DFT results

DFT-PBEsol run on Ga8P7As (Fmm2, orthorhombic), Ge_{P} center (site 3 of 3), 1 out of 14 finished: calculated widest gap near the Fermi level = 0.881 eV, calculated gap between filled and empty levels = 0.000 eV
hybrid DFT (HSE06) run on gray tin (elemental tin), Lu_{Sn} center, dopant: Lu, 12.5% finished: density of states within about 0.4 eV of the Fermi level = 0.641 states/eV per atom
PBEsol+DMFT run on barium iron tantalate (Ba2FeTaO6) (Fm-3m, cubic) (remark: not the ground state) finished: largest lasting moment of a d shell in the paramagnet = 4.716 μB, largest instantaneous moment of a d shell = 4.743 μB
SG4 run on Cu5Zn6 (Immm), (001) surface, 11.3 Å film finished: work function = 4.49 eV
rMS-RPBEl run on CuCo2Ru (I-4m2, tetragonal) finished: density of states within about 0.2 eV of the Fermi level = 0.649 states/eV per atom, mean Fermi velocity = 3.350 10⁵ m/s, spin polarisation near the Fermi level = -13.46 %, largest spin moment on one atom = 1.979 μB
optPBE-vdW run on AgRuSc4 (P4/mmm, tetragonal), neutral V_{Ag} center, 24-atom host supercell finished: density of states within about 0.4 eV of the Fermi level = 1.262 states/eV per atom
hybrid DFT (HSE06) run on Al4PAsSb2 (Amm2), Si substituting for P, 1 in 4 (remark: doubtful: it includes the strain energy of another functional's geometry) finished: substitution energy = 2.31 eV
optB88-vdW run on PtTaSe2Te2 (Pm, monoclinic), 2D sheet, 2 monolayers (remark: doubtful: the average over energy may be far from the value at the Fermi level itself, and can even change the other way) finished: density of states within about 0.2 eV of the Fermi level = 0.576 states/eV per atom
HISS run on ZnFe (P4/mmm, tetragonal), (101) surface plane, slab thickness = 10.5 Å (remark: doubtful: the cells may be in different spin or electronic states, so their differences needn't come from the stated change) finished: density of states within about 0.2 eV of the Fermi level = 0.219 states/eV per atom, spin polarisation near the Fermi level = 3.78 %, largest spin moment on one atom = 3.279 μB
DFT (r2SCAN) run on TiRbSe2 (C2/c, monoclinic) finished: volume = 33.0 Å³/atom
r2SCAN+D3(BJ)-ATM+SOC run on Ti3Si4C7 (R3m, rhombohedral) finished: calculated widest gap near the Fermi level = 1.059 eV, calculated gap between filled and empty levels = 1.059 eV
hybrid DFT (HSE06) run on InAlFe3Si3 (P-1, triclinic) finished: mean distance from In to its 13 nearest neighbours = 2.792 Å
hybrid DFT (HSE06) run on Zn4Cu4Ca, thin film exposing the (101) face, about 11 Å thick, orientation given in the ordered crystal's axes, with gold in place of the outermost copper finished: work function = 4.17 eV
DFT-PBEsol run on VNi2Al3 (P4/mmm) (remark: without LO-TO splitting) finished: highest zone-center phonon = 359 cm-1
hybrid DFT (HSE06) run on RbKMgH4 (I4mm), (100) surface, 8.1 Å film finished: calculated smallest direct gap = 3.317 eV
r2SCAN+SOC run on tricopper germanide (Cu3Ge) (I4/mmm, tetragonal), (100) surface plane, slab thickness = 14.7 Å finished: work function = 4.69 eV [observed: Cu3Ge (ε1, orthorhombic, Pmmn): work function 4.47 eV (film, epitaxial on c-plane sapphire, average, calibrated against HOPG, KPFM)]
hybrid DFT (HSE06) run on Cr2Mo3W3N8 (P3m1, trigonal) finished: formation energy = -0.20 eV/atom
DFT-PBEsol run on MnFe4PtNi4 (P4mm), (110) surface, 7.2 Å film finished: magnetic moment = 1.78 μB/atom
DFT (r2SCAN) run on ZrPbO4 (I41/a) finished: volume = 12.2 Å³/atom
HSE12 run on AlGa2Au3, thin film exposing the (001) face, ~10 Å slab cut parallel to {001} of the tetragonal parent structure, with Pt occupying the outermost Au sites finished: calculated band gap = 0.00 eV
hybrid DFT (HSE06) run on Ge5Si (P-62m, hexagonal), (10-11) surface plane, H-passivated thin film, t = 8.8 Å finished: ionization potential = 5.01 eV
DFT-PBEsol run on Tl4HgS2 (P-1, triclinic), (100) surface plane, slab thickness = 3.9 Å finished: surface energy = 0.23 J/m2
PET-OMat-S (machine-learned potential) run on Ni2Mn (I41/amd, tetragonal) finished: volume = 11.6 Å³/atom
hybrid DFT (HSE06) run on TiSc4As5, thin film exposing the (100) face, t_film ≈ 8 Å, surface ∥ parent {310}_cubic, outermost Sc → Lu finished: work function = 3.85 eV